| crystal | case | theory | mean molybdenum-molybdenum bond length to the surface before the kick [Å] | initial length of the Mo–S bond to the surface [Å] | average S-Mo bond length to the surface before the kick [Å] | pre-kick Mo-S bond length in the group [Å] | Q_Bader(group) before recoil [e] | Bader effective charge of the struck molybdenum atom before momentum transfer [e] |
|---|---|---|---|---|---|---|---|---|
| initially clean Mo(110) with 4.8 S atoms added per nm² | recoil ejection of MoS from the surface, collective kick of the MoS unit (shared ligands in) along the surface normal, outward, 10 Mo–Mo, 1 Mo–S and 2 S–Mo bonds to the surface, Mo at −1.74 Å relative to the highest atom, 0.84 nm² cell, 0 K | r2SCAN | 2.90 | 2.78 | 2.41 | 2.44 | -0.36 | 0.34 |